When the cleavage of the Si-N bond in SiF3-NHSiH3 (a Si3N4 model cluster) by aqueous F⁻ (no further explicit waters, etchant at 1 mol/L, associative path) is calculated with ωB97M-V/SMD//B3LYP-D4 (remark: this method missed its lab check; rough, as its top isn't a saddle; with so few waters the separated reactants lie too high, so the etchant seems too reactive; ωB97M-V's Si-N barriers are far below those from measured etch rates), the ΔG‡ component at 25 °C from the electronic energy in vacuum is 256.0 kJ mol⁻¹, the continuum solvation correction ΔΔG_solv to the free-energy barrier at 25 °C is -19.1 kJ mol⁻¹, the zero-point correction to the Gibbs free energy barrier at 25 °C is -11.7 kJ mol⁻¹, the ΔH‡_thermal (25 °C, excl. ZPE) is 2.9 kJ mol⁻¹ and the entropic contribution (−TΔS‡) to the Gibbs free energy of activation at 25 °C is -8.1 kJ mol⁻¹.